Simulation summary

HISS gives a W_i center in monoclinic hafnium dioxide (P21/c) (net spin 1 μB at charge -1 and 0 μB at charge -2) (remark: such values missed their lab check) a vertical photoionisation energy for electron release from charge state -2 of 1.52 eV.